DFT results

Crystal; Space group; Case; Theory; Cost of the cheapest exchange of two atoms by a learned potential, in cells that it relaxed and DFT didn't [eV]; Height of the lowest other order in the smallest cells, or in any if it lies clearly below the crystal, by a learned potential, in cells that it relaxed and DFT didn't [meV per atom]
tetragonal Ag2PdY; I4/mmm; pair: Ag Pd; a learned potential; 0.33; 51
tetragonal AlCd2AgTe4; I-42m; pair: Ag Cd; a learned potential; 0.26; 5
trigonal Sn2Sb2Te5; P-3m1; pair: Sb Sn; a learned potential; 0.13; 7